DFT results

reaction Ru(dmpd)2* + O* → Ru(CH3C(CH2)CHC(CH2)CH2)(dmpd)* + OH* on Ru(10-15), dmpd: 2,4-dimethylpentadienyl; r2SCAN+rVV10//rev-vdW-DF2 (remark: the same calculation in rev-vdW-DF2 missed its lab check; a much lower path may exist); reaction barrier referenced to the separately adsorbed reactants 2.24 eV
reaction W((CH3)3CN)2* + O* → W(CH3C(CH2)(CH3)N)((CH3)3CN)* + OH* on W(110); rev-vdW-DF2 (remark: this method missed its lab check); reaction barrier referenced to the separately adsorbed reactants 1.48 eV